Within PBE, cubic LaFeO$_{3}$ (lanthanum ferrite) (Pm$\bar{3}$m, cubic) is found to have a magnetic moment of 0.60 μB/atom. In the lab, LaFeO3 (orthorhombic perovskite, Pnma) shows a saturation moment per atom of 0.0088 μB (single crystal, in a saturating field, weak ferromagnetic moment of canted antiferromagnet).
Within PBEsol, B3NP2 (Imm2) (+3% biaxial strain in the (100) plane, other dimensions held) (remark: doubtful) is found to have a mean electronic relative permittivity of 8.673 and a long-wavelength refractive index (mean over directions) of 2.945.
Within PBE, orthorhombic Fe$_{3}$Ag$_{3}$Ga$_{2}$ (Pmmm, orthorhombic) (+3.38% shear strain between [010] and [001]) is found to have a density of states within about 0.2 eV of the Fermi level of 0.725 states/eV per atom, a spin polarisation near the Fermi level of -44.08 %, a largest spin moment on one atom of 2.595 μB, an energy relative to the unstrained cell of 3.120 meV/atom and a shear stress of 2.021 GPa.
Within r2SCAN, rhombohedral Sc$_{4}$In$_{3}$N$_{7}$ (R3m, rhombohedral) is found to have a calculated band gap of 1.21 eV.
orthorhombic PtNiAl$_{2}$ (Pmn2$_{1}$, orthorhombic) (-3% uniaxial strain along [010]) was studied in PET-MAD-S 1.6 (machine-learned potential), where its energy relative to the unstrained cell equals 4.528 meV/atom and its uniaxial stress, positive in tension equals -3.493 GPa.
Within PBEsol, rhombohedral NbV$_{2}$MoS$_{6}$ (R3, rhombohedral) (+1% biaxial strain in the (0001) plane) is found to have a calculated band gap of 0.00 eV.
orthorhombic In$_{2}$Al$_{2}$N$_{3}$P (Pmm2, orthorhombic) was studied in rev-vdW-DF2, where its density of states within about 0.2 eV of the Fermi level equals 0.084 states/eV per atom.
Within LDA, MoRu (P-6m2) (-3.6% biaxial strain in the (0001) plane) is found to have a density of states within about 0.2 eV of the Fermi level of 0.759 states/eV per atom and a mean Fermi velocity of 6.079 10⁵ m/s.